r2SCAN predicts that InAl$_{2}$B$_{3}$N$_{6}$ (space group Cm) (remark: doubtful: it includes the strain energy of another functional's geometry) has an energy of mixing ΔE$_{mix}$ (reference states: InAl$_{5}$N$_{6}$ and InB$_{5}$N$_{6}$, both in space group Cm) of 250.4 meV per atom. PBE predicts that InAl$_{4}$BN$_{6}$ (space group Cm) (remark: doubtful: it includes the strain energy of another functional's geometry) has an energy of mixing ΔE$_{mix}$ (reference states: InAl$_{5}$N$_{6}$ and InB$_{5}$N$_{6}$, both in space group Cm) of 105.6 meV per atom.